First-principles data

Crystal & Space group & System & Functional & Remark & Spin-up minus spin-down electron count in the atom's Voronoi cell [electrons] \\
\hline
HfO2 & Pca21 & Ta on Hf's site next to Zr on Hf's site, charge 0, spin 1/2, about C1 symmetry, nucleus: Zr with 7 O at 2.04 to 2.28 Å, part of the defect, 3.77 Å from the atom with the most spin & DD-PBE0 on HSE06 geometries & the electron may be partly the host's own & 0.020 \\